{"compound": "(0001) face of beta-Si3N4 bearing 6.0 NH2 and 6.0 NH species per square nanometre", "system": "Si atom (in H8NSi3; bonded to 3 H and N; one of 2 alike) of the adsorbed product of the step N-H* + SiH3(NSi2H6) → N-SiH2(NSi2H6)* + H2, surface coverage 0.67 nm⁻²", "method": "HSE06 ΔSCF on r²SCAN+rVV10 geometries", "remark": "not checked against measurements; the product may have lower forms", "core-level Si 2p3/2 binding-energy shift (relative to Si bonded to 3 H and N in gaseous SiH3(NSi2H6)) [eV]": -1.45}
{"compound": "ZnO(10-10) (wurtzite, clean surface)", "system": "Si atom (in C3H9Si; bonded to 3 C, and to O of the surface) of reacted SiMe3Cl (split into C3H9Si (on O) and Cl (on Zn)), surface coverage 0.75 nm⁻²", "method": "r²SCAN ΔSCF on r²SCAN+rVV10 geometries", "remark": "not checked against measurements; other products may be lower", "core-level Si 2p3/2 binding-energy shift (relative to Si bonded to 3 C and Cl in gaseous SiMe3Cl) [eV]": -0.79, "initial-state part of the Si 2p3/2 shift (relative to Si bonded to 3 C and Cl in gaseous SiMe3Cl) [eV]": 0.34, "final-state (screening) part of the Si 2p3/2 shift (relative to Si bonded to 3 C and Cl in gaseous SiMe3Cl) [eV]": -1.13}
{"compound": "amorphous SiO2 with a surface OH density of 4.1 nm⁻²", "system": "Si atom (in a molecule with no bond to the surface; bonded to F and 3 C) of intact adsorbed SiMe3F, surface coverage 0.69 nm⁻²", "method": "PBEsol ΔSCF on r²SCAN+rVV10 geometries", "remark": "not checked against measurements; one small patch, and a learned potential made the glass; the surface is metastable, as it has a lower form", "core-level Si 2p3/2 binding-energy shift (relative to Si bonded to F and 3 C in gaseous SiMe3F) [eV]": -0.52}
{"compound": "bare Si0.5Ge0.5(100), with buckled dimers (p(2×2))", "system": "Si atom (in H6NSi2; bonded to 3 H and N; one of 2 alike) of reacted trisilylamine (split into SiH3 (on Ge) and H6NSi2 (on Si)), coverage 0.82 per nm²", "method": "r²SCAN ΔSCF on r²SCAN+rVV10 geometries", "remark": "not checked against measurements; one random arrangement of the alloy; other products may be lower", "core-level Si 2p3/2 binding-energy shift (relative to Si bonded to 3 H and N in gaseous SiH3(NSi2H6)) [eV]": -1.47, "initial-state part of the Si 2p3/2 shift (relative to Si bonded to 3 H and N in gaseous SiH3(NSi2H6)) [eV]": 0.28, "final-state (screening) part of the Si 2p3/2 shift (relative to Si bonded to 3 H and N in gaseous SiH3(NSi2H6)) [eV]": -1.75}
{"compound": "pristine Cu(100)", "system": "Si atom (bonded to N and 3 C) of intact adsorbed SiMe3(NMe2), surface coverage 0.99 nm⁻²", "method": "r²SCAN ΔSCF on r²SCAN+rVV10 geometries", "remark": "not checked against measurements; the hole is probably overscreened in this small cell", "core-level Si 2p3/2 binding-energy shift (relative to Si bonded to N and 3 C in gaseous SiMe3(NMe2), after adding the adsorbate-free surface's work function) [eV]": -0.02, "final-state (screening) part of the Si 2p3/2 shift (relative to Si bonded to N and 3 C in gaseous SiMe3(NMe2), after adding the adsorbate-free surface's work function) [eV]": -1.64}
{"compound": "pristine monoclinic HfO2(-111)", "system": "Si atom (in Cl2Si; bonded to 2 Cl, and to 2 O of the surface) of the adsorbed product of the step SiCl3* → SiCl2* + Cl* (earlier: Si2Cl6 dissociates at its bond to SiCl3; SiCl3 = trichlorosilyl), surface coverage 0.76 nm⁻²", "method": "r²SCAN ΔSCF on r²SCAN+rVV10 geometries", "remark": "not checked against measurements; the product may have lower forms", "core-level Si 2p3/2 binding-energy shift (relative to Si bonded to 3 Cl and Si in gaseous Si2Cl6) [eV]": -0.88, "initial-state part of the Si 2p3/2 shift (relative to Si bonded to 3 Cl and Si in gaseous Si2Cl6) [eV]": -0.18, "final-state (screening) part of the Si 2p3/2 shift (relative to Si bonded to 3 Cl and Si in gaseous Si2Cl6) [eV]": -0.70}
{"compound": "bare GaN(10-10)", "system": "Si atom (bonded to N and 3 C) of intact adsorbed SiMe3(NMe2), coverage 1.01 per nm²", "method": "HSE06 ΔSCF on r²SCAN+rVV10 geometries", "remark": "not checked against measurements; at best metastable, as a reacted form is lower", "core-level Si 2p3/2 binding-energy shift (relative to Si bonded to N and 3 C in gaseous SiMe3(NMe2)) [eV]": 0.32}